Calculated properties

DFT-r2SCAN run on BiInO2Sc (I4mm), under biaxial strain of +2.4% in the (001) plane, other dimensions fixed (remark: without LO-TO splitting) finished: top zone-centre optical mode = 521 cm⁻¹
DFT-PBEsol run on double perovskite Ba2LuO6Ta (remark: without LO-TO splitting) finished: top zone-centre optical mode = 820 cm⁻¹